optB88-vdW//rev-vdW-DF2 gives cyclo[CCH(O)CH₂CH₂CCHCH₂CH]* on Rh(211) (remark: the same calculation in rev-vdW-DF2 missed its lab check) a formation energy taking H₂O(g), CH₄(g) and H₂(g) as reference states of 6.96 eV. PBE0-D3(BJ)//ωB97X-D3(BJ) predicts that the gas-phase dissociative ionization e⁻ + AsHF → AsH + F⁺ + 2 e⁻ (remark: not checked against measurements) has a minimum energy thermochemically required for the reaction at 0 K of 21.57 eV. PBEsol predicts that polar orthorhombic (Pca21) Hf0.5Zr0.5O2 with Al on 6.25% of the cation sites and compensating vacancies on 1.56% of the O sites ((111) film at +1% biaxial strain, one quasi-random Hf15Zr15Al2O63 cell, uniform polarization reversal with the polar and spacer layers swapping roles) (remark: not checked against measurements; another path to the same state is lower) has a polarization reversal barrier of 61.2 meV per formula unit. optB88-vdW//r2SCAN+rVV10 predicts that the reaction O-[C3H9Si]* + MoCl5 → O-MoCl4* + [C3H9Si]Cl at a full inhibitor layer of (dimethylamino)trimethylsilane (bound by SiMe3(NMe2) + H* → SiC3H9* + C2H7N; 3.0 per nm²) on hydroxylated m-ZrO₂(-111) surface (4.5 bridging OH/nm²) (surface cell area 1.33 nm²) (remark: not checked against measurements; a surface atom is drawn up, over an unknown barrier; other bonds change too) has a ΔE, separated reactants → adsorbed products of -1.49 eV and an energy of the separated products relative to the separated reactants of -1.08 eV. r2SCAN with HSE06 band edges gives P substituting for O (P_{O}) in sinoite (disilicon dinitride oxide) (best-case growth conditions for incorporation, μ_P = -0.11 eV and μ_O = -4.54 eV with the elemental standard states as zero) (remark: not converged with the cell's size; an unsure finite-size correction; not checked against measurements) an E_form at the VBM (q = +3) of 0.36 eV and an E_form at the VBM (q = +2) of 0.75 eV. rev-vdW-DF2//r2SCAN+rVV10 gives the reaction O-H* + Cu(dmap)2 → O-Cu(dmap)* + Hdmap (first ligand exchange; dmap = 1-dimethylamino-2-propoxo) on hydroxylated α-cristobalite SiO₂(101) with 4.9 single silanols per nm² (1.63 nm² supercell) (remark: not checked against measurements) an adsorption energy of the reactant before it reacts (negative values mean binding) of -1.76 eV, an overall reaction energy, from separated reactants to separated products of -0.23 eV, a ΔE_rxn from the separated reactants to the separated products, at the most favourable site found of -0.50 eV, an E(adsorbed products) − E(separated reactants), before desorption of -1.63 eV and an energy required to desorb the gaseous product of 1.40 eV. transition-state theory on r2SCAN+rVV10 gives the reaction [C5H4N]* + Hf(NMe2)4 → NMe2* + [C5H4N]Hf(NMe2)3* (Hf(NMe2)4 = tetrakis(dimethylamido)hafnium) at a full inhibitor layer of pyridine (bound by pyridine → C5H4N* + ½ H2; 4.7 per nm²), less one molecule per cell, on bare W(110) (1.48 nm² cell, gas at 10 Pa) (remark: not checked against measurements; from a constrained structure, not a true saddle; the true top may be higher; with estimated vibrations) a log₁₀ of the Arrhenius prefactor for the surface reaction starting from the adsorbed state, in s⁻¹, at 250 °C of 8.5 and a log10 of the rate constant from the adsorbed state in s⁻¹ at 250 °C of -1.7. rev-vdW-DF2 predicts that the Al(C₂H₅)₃* + ScCl₃* → Al(C₂H₅)₃Cl* + ScCl₂* step on the (111) surface of Al₃Sc with mixed Al/Sc termination (remark: the saddle is only one stage's, and another may be higher; DFT didn't follow the whole path) has a breaking Sc-Cl bond distance at the TS of 3.72 Å, a transition-state Al–Cl distance for the bond being formed of 2.22 Å, an abs(ν_imag) at the TS, rigid slab of 47 1/cm, a Bader charge on the adsorbate in the transition state (net) of -0.74 e and a ΔZPE‡ (forward) of -0.01 eV. binary-encounter-Bethe (BEB) theory on Hartree-Fock orbitals with an ωB97M-V threshold predicts that gaseous Mn(CO)4 (name: tetracarbonylmanganese) (remark: not checked against measurements; its ionization threshold is unsure; Hartree-Fock's electronic state may differ from DFT's; a ground state's spin is unsure) has a total cross section for ionization by electron impact at 8 eV of 0.124 Å², a total cross section for ionization by electron impact at 10 eV of 0.589 Å², a total cross section for ionization by electron impact at 12 eV of 1.06 Å², a total cross section for ionization by electron impact at 15 eV of 1.63 Å², a total cross section for ionization by electron impact at 20 eV of 3.17 Å² and a total cross section for ionization by electron impact at 30 eV of 7.09 Å². r2SCAN predicts that an O atom (bonded to 2 Ga and 1 Zn; 2.97 Å from the defect) at interstitial H (charge +1; as a hydroxyl; nearest metals Ga at 2.5 Å, Ga at 2.5 Å, Zn at 2.6 Å, Zn at 2.9 Å and Ga at 3.1 Å) in amorphous Ga-Zn-O with Ga:Zn = 5:1 (remark: not checked against measurements; a learned potential made the glass; without the cell's charged background, about 0.2 eV higher per unit of positive charge; with the core hole its sign may differ) has an initial-state O 1s core-level shift (CLS) from the mean O binding energy in the defect-free film of 0.20 eV and an initial-state O 1s core-level shift (CLS) from the same atom's binding energy in the pristine structure of 0.49 eV. HSE06 predicts that a F interstitial adjacent to a H interstitial (Fᵢ–Hᵢ) in InGaZnO₄ (IGZO) [P2/m, #10] (ordered cations, ground-state configuration in each charge state) (remark: not checked against measurements) has a minimum principal component of the elastic dipole tensor for q = 0 (positive = expansive) of 9.6 eV, a second-largest principal component of the elastic dipole tensor for charge state 0 (positive if the defect expands the lattice) of 17.5 eV and a largest eigenvalue of the defect force-dipole tensor at charge 0 (positive when the defect expands the lattice) of 19.0 eV. PBEsol predicts that the band of the rock of NH2 bonded to Si (3 modes per cell) at the reacting site before the step N-H* + HfCp(NMe2)3 → N-Hf(C5H5)(NMe2)2* + HNMe2 on β-Si3N4(0001) with 6.0 NH2 and 6.0 NH per nm² (1.5 nm² cell) (remark: not checked against measurements) has an IR band intensity per simulation cell (electric field along the surface normal) of 1.7 km/mol. PBEsol + spin-orbit coupling + Boltzmann transport gives fcc-Ir(100) + 1 H adatom/cell (slab cell with in-plane area A = 118 Å^2) (remark: the same calculation in r2SCAN missed its lab check) a drift-momentum loss fraction 1 − p on electron scattering (specular = 0) of 0.325, a resistivity size-effect coefficient per surface, Δρ × t, thick-film limit of 2.50 μΩ cm nm, a diffuse scattering cross-section per defect, σ_diff of 6.7 Å² and a Δ(ρt) relative to the clean surface, per defect per nm² of 0.51 μΩ cm nm. LAK on r2SCAN+rVV10 geometries gives 2H-WS2 (P63/mmc) with V on 4.17% of the W sites (7.7×10²⁰ cm⁻³) (bulk layered crystal, periodic array of neutral dopants, at the undoped r2SCAN+rVV10 lattice, no spin-orbit coupling) (remark: the same calculation in HSE06 missed its lab check) a m*_h,opt of 0.805 m₀ and an unscreened Drude plasma energy of 1.15 eV. r2SCAN on HSE06 geometries gives the O self-interstitial (Oᵢ) in tetragonal rutile tin dioxide (charge +1, spin 1/2, about C1 symmetry, nucleus: O with 3 Sn at 2.05 to 2.11 Å, 2.63 Å from the atom with the most spin) (remark: in a test radical the isotropic part was over 25% off the all-electron value) an isotropic ¹⁷O hyperfine constant A_iso of -5.94 MHz and an axial component of the ¹⁷O hyperfine tensor, (A∥ − A_iso)/2 of -3.40 MHz. harmonic transition-state theory on RPBE//rev-vdW-DF2 predicts that the reaction Al(dmap)(CH3)2* → Al(dmap)(CH3)* + CH3* on Cu(111) (dmap: 1-dimethylamino-2-propoxide) (remark: the reactant is unbound in this method, so this means little) has a log10 of the forward rate constant in s⁻¹ at 200 °C of 2.1, a log10 of the forward rate constant in s⁻¹ at 300 °C of 3.8 and a log10 of the forward rate constant in s⁻¹ at 400 °C of 5.0. PBEsol on HSE06 geometries gives Mg substituting for Ti (Mg_{Ti}) in tetragonal strontium titanate [I4/mcm, #140] (charge -1, spin 1/2, about C1 symmetry, nucleus: Sr with 12 O at 2.61 to 2.92 Å, 2.61 Å from the atom with the most spin) (remark: this charge is never the stable one; some of the distortion may be the host's own; the isotropic part lacks core polarization) an isotropic ⁸⁷Sr hyperfine coupling constant of 2.73 MHz and an axial part (A∥ − A_iso)/2 of the ⁸⁷Sr hyperfine interaction of -0.24 MHz. rev-vdW-DF2 gives Cu substitutional at the Te site of freestanding single-layer 2H-MoTe₂ (remark: such values missed their lab check) a (+1/0) CTL above the VBM of 0.23 eV, a (+1/0) CTL below the CBM of 0.88 eV, a CTL (+1/0) w.r.t. vacuum of -4.85 eV, a (0/-1) CTL above the VBM of 0.91 eV, a (0/-1) CTL below the CBM of 0.20 eV and a CTL (0/-1) w.r.t. vacuum of -4.17 eV. r2SCAN gives Cu substituting for Hf (Cu_{Hf}) in HfZrO₄ (HZO) [Pc, #7] (spin-polarized, total moment 3 μB at charge state 0 and 2 μB at charge state -1) (remark: the same atoms are lower as another defect; the spin is unsure; from an extrapolated curve; such values missed their lab check) a reorganization energy in charge state 0, from the optimized geometry of charge state -1 of 0.83 eV and a dimensionless Huang–Rhys coupling constant S for the defect relaxing in charge state 0 from its charge -1 geometry of 25. RPBE on r2SCAN+rVV10 geometries gives isolated Na atom on a suspended pristine 1T-ZrS₂ monolayer (remark: the same calculation in r2SCAN+rVV10 missed its lab check) an E_b at the lowest-energy site, relative to the free atom (positive = bound) of 2.24 eV. HSE06 ΔSCF on r2SCAN+rVV10 geometries predicts that an O atom (in O2; bonded to O, and to Ge of the surface) of reacted O3 (split into O (on Si) and O2 (on Ge and Si)) on dimerized (100) surface of Si₀.₅Ge₀.₅ with (2×1) periodicity and one hydrogen atom adsorbed on each dimer atom (θ = 0.82 nm⁻²) (remark: not checked against measurements; one random arrangement of the alloy; other products may be lower; less sure, as electrons probably drifted into a level that the hole pulls down) has an O 1s CLS vs. O-bonded O in gas-phase O₃ of -5.01 eV. rev-vdW-DF2 with HSE06 band edges predicts that a C interstitial (Cᵢ) in zinc-blende indium arsenide (chemical potentials referenced to the elemental phases) (remark: a lower state may be missing; not checked against measurements) has a formation energy with the Fermi level at midgap of 4.54 eV and a favoured charge state with the Fermi energy at the middle of the band gap of 1 e. transition-state theory on r2SCAN+rVV10 gives the reaction O-H* + MoOF4 → O-MoF4(OH)* on a-Ta₂O₅ slab with 4.7 surface OH per nm² (A = 1.27 nm², P = 10 Pa) (remark: this method missed its lab check on sticking probabilities; a lower path may exist; a proton moves first, over the path's highest saddle; includes a surface proton's move; one patch of a glass that a learned potential made; other bonds change too; the product can fall back, so it assumes a further step that takes 1 s; the slab has a lower form) a log10(r_net / s⁻¹) per site at 150 °C, competing reactions neglected of -2.2, a log10(r_net / s⁻¹) per site at 250 °C, competing reactions neglected of -1.7, a log10(r_net / s⁻¹) per site at 350 °C, competing reactions neglected of -1.8 and a log10(r_net / s⁻¹) per site at 450 °C, competing reactions neglected of -3.3. ωB97M-V//ωB97X-D3(BJ) predicts that the In(NH₂) + F⁺ dissociation channel of isolated InF(NH₂)⁺ (remark: not checked against measurements) has an energy of dissociation at 0 K of 12.82 eV. HSE06 gives regular Ga–O bond near the interface between amorphous InGa₃Zn₂O₈ and amorphous HfO₂ on top of it (2.2 Å into the amorphous InGa3Zn2O8 from interface 1, total charge 0, reaction: Ga-O + HF → Ga-F + H-O) (remark: one path at one site in one model; the bonds that change differ from those named; an end point may not be fully relaxed; more than one step, with one saddle converged; not checked against measurements) an apparent reaction barrier measured from the isolated neutral site and gaseous HF of 0.74 eV. LC-ωPBE-D3(BJ)/SMD//B3LYP-D4 gives the wet chemical oxidation of the Ge-Si bond in SiGe (cluster model Ge(GeH₃)₂(OH)-SiH₃) by aqueous H₂O₂ (reactants plus 3 explicit H2O, etchant conc. 1 M, multistep oxidative route) (remark: this method missed its lab check; the change with temperature is unreliable; ωB97M-V's barriers for Ge and SiGe are far above those from measured etch rates) a log10 of the pseudo-first-order Eyring rate constant per bond in s⁻¹ at 80 °C and 1 mol/L etchant of -7.3. rev-vdW-DF2 predicts that adsorbed CH on the (110) surface of molybdenum (supercell area of 1.12 nm²) has a work function Φ at 0.9 nm⁻² of 4.75 eV, a layer-averaged Bader charge of the adsorbates at a surface density of 0.9 nm⁻² of -0.98 e, a work function Φ at 3.6 nm⁻² of 4.54 eV, a layer-averaged Bader charge of the adsorbates at a surface density of 3.6 nm⁻² of -0.97 e, a work function Φ at 5.3 nm⁻² of 4.52 eV and a layer-averaged Bader charge of the adsorbates at a surface density of 5.3 nm⁻² of -0.93 e. ωB97M-V//r2SCAN+rVV10 gives the etch step COF2(g) → COF (on 1 Hf and 1 O) + F (on 2 Hf) (COF2 breaking its C-F bond) on HfO₂(001) (monoclinic phase, bare surface) (1.06 nm² supercell) (remark: not checked against measurements; the surface is metastable, as it has a lower form) a ΔE_ads before reaction (negative if bound) of -0.92 eV and a reaction energy relative to the separated reactants of -3.70 eV. LAK + Landauer transport predicts that the CsCl-type NiAl(110) / one sheet of graphene / CsCl-type NiAl(110) junction (listed from the bottom up, matched at 8:18:8 surface cells, strained by up to 1.4%, close-packed rows parallel, taking the sheet's zigzag rows) (remark: the same calculation in r2SCAN missed its lab check on sharp joins of pure metals; an idealized interface; a lower structure may exist) has an area-specific resistance of 35.2 fΩ m², an average probability of electron reflection of 97.3 % and a Landauer conductance per unit area of 0.02763 ×10¹⁵ S/m². r2SCAN predicts that an O atom (bonded to 1 In and 3 Zn; 3.63 Å from the defect) at an O vacancy holding one H (charge +1; as H on metal; the missing O was bonded to 3 In; nearest metals In at 2.1 Å, In at 2.3 Å, In at 2.6 Å, In at 2.9 Å and In at 3.3 Å) in amorphous InGaZnO_x (In/Ga/Zn molar ratio 5/1/6) (remark: such values missed their lab check; a learned potential made the glass) has a ¹⁷O quadrupole coupling constant (C_Q) of 1.43 MHz and an electric field gradient asymmetry parameter of 0.63. scalar-relativistic MP2 gives the O + Rh system (two neutral atoms in free space) (b = 0 trajectory on the lowest electronic state found, as a function of relative translational energy) (remark: not checked against measurements) a r_min at 1 eV of 1.314 Å, a r_min at 3 eV of 1.275 Å, a r_min at 10 eV of 1.179 Å, a r_min at 30 eV of 1.030 Å, a r_min at 100 eV of 0.826 Å and a r_min at 300 eV of 0.642 Å. HSE06-D3(BJ)//r2SCAN+rVV10 gives a neutral Ca atom on Ga's site in H-covered GaN(0001)-2×2 with N adatoms (1.05 nm² cell) (remark: r2SCAN+rVV10 missed its lab check; its electronic state is in doubt; the polar slab has an unscreened field) a segregation energy from the fifth atomic layer to the top atomic layer (a site that bears an adatom) (negative if favourable) of -2.84 eV and a segregation energy from the fifth to the third atomic layer (negative if favorable) of -1.55 eV.